Calculated properties

1. Hf4S3Se4Te (P3m1), Lu substituting for Hf (site 2 of 4), 1 in 12: SCAN+rVV10 average DOS within approximately ±0.4 eV of the Fermi level 0.145 states/eV per atom
2. Sc3Zn8Al (R3m), Si(Al) defect, 1/4 substitution: DFT-PBEsol (remark: doubtful) substitution energy 0.51 eV
3. SrMg2Zn2Ge2 (R-3m): DFT-PBEsol average DOS within approximately ±0.4 eV of the Fermi level 0.240 states/eV per atom
4. Co7B3 (P6_3mc), Mn(Co) defect (site 1 of 3), 1/28 substitution: hybrid DFT (HSE06) (remark: doubtful: the cell isn't fully relaxed) average DOS within approximately ±0.4 eV of the Fermi level 0.150 states/eV per atom, spin polarization near the Fermi level 25.39 %, total spin magnetic moment of the cell 46 μB, largest on-site spin moment 3.506 μB
5. GeTe (germanium monotelluride) (P4/m), (001) facet, film thickness 9.9 Å: hybrid DFT (HSE06) electron affinity 4.13 eV; vs measured: GeTe (R3m): electron affinity 4.2 eV (2e+20 carriers per cm³, from Al-Al2O3-GeTe junction, tunnelling)
6. RhPdAs (P-62m): MACE-MPA-0 (machine-learned potential) volume per atom 15.2 Å³/atom
7. La2Ni2Zn (Immm), neutral v(Zn) defect, 30-atom cell, chemical potentials of the pure elements: SevenNet-0 (machine-learned potential) E_form 1.02 eV
8. IrPd2Te6 (P-31m), neutral v(Te) defect, 27-atom cell, chemical potentials of the pure elements: PET-MAD-S 1.6 (machine-learned potential) E_form 1.73 eV
9. Y3MnAl3Ge2 (P-62m), neutral v(Y) defect, simulation box of 27 atoms: HSE12s (remark: not the ground state; doubtful) total spin magnetic moment of the cell 10.71 μB
10. Pd10Au2SbAs (I4/mmm): hybrid DFT (HSE06) computed band gap 0.00 eV
11. TaNi4Ga (C2/m): MACE-MPA-0 (machine-learned potential) formation energy per atom -0.30 eV/atom
12. RhSb (Pnma), (001) surface, 15.8 Å film: DFT-PBEsol average DOS within approximately ±0.2 eV of the Fermi level 0.400 states/eV per atom
13. TiCrN2 (P-3m1), Mn(Cr) defect (site 1 of 2), 1/12 substitution: TM (remark: not the ground state; doubtful: it includes the strain energy of another functional's geometry) substitution energy 0.66 eV
14. Cr2ZrS4 (C2/m), (001) facet, film thickness 10.8 Å: DFT (r2SCAN) total magnetic moment per atom 0.91 μ_B/atom
15. zinc aluminate spinel, P(O) defect, 1/16 substitution: DFT (r2SCAN) unit cell dimension a 8.229 angstrom, mean distance between the dopant and its 4 nearest neighbours 2.262 angstrom, change in average atomic volume 5.651 %
16. Au2C3SeS2 (P-1): PET-OMAD-S (machine-learned potential) volume per atom 18.0 Å³/atom